Computed values

* SnSSe, sheet, +2.25% uniaxial strain in its plane, at right angles to a shortest lattice vector, other dimensions held: PBE ionisation energy 6.16 eV
* BiSbSe2Te, sheet: PBEsol ionisation energy 5.60 eV
* Tl<sub>4</sub>O<sub>3</sub>, atomically thin sheet, ε<sub>biax</sub> = +2% in plane: LAK ionisation energy 4.82 eV
* PtSnSe<sub>4</sub>, atomically thin sheet, uniaxial strain of -1.2% in the sheet plane, transverse to the shortest primitive vector: PBE ionisation energy 5.51 eV
* MoWSe<sub>4</sub>, atomically thin sheet: HSE06@PBE ionisation energy 5.33 eV
* Ge4SSeTe2, sheet, +1.6% biaxial strain in its plane: rev-vdW-DF2 ionisation energy 4.79 eV
* MoSTe, sheet, -2% uniaxial strain along a shortest lattice vector: r2SCAN (remark: doubtful) ionisation energy 6.08 eV
* As2Se3, sheet: PBEsol ionisation energy 5.14 eV
* AsSbSTe<sub>2</sub>, atomically thin sheet, ε<sub>biax</sub> = +1% in plane: PBE ionisation energy 5.04 eV
* B<sub>2</sub>PN, atomically thin sheet, ε<sub>biax</sub> = -1.5% in plane: AM05 ionisation energy 4.70 eV
* CdZnCl4, sheet: r2SCAN ionisation energy 8.33 eV
* PtSe<sub>2</sub>, atomically thin sheet, ε<sub>biax</sub> = +2.4% in plane: PBE ionisation energy 5.66 eV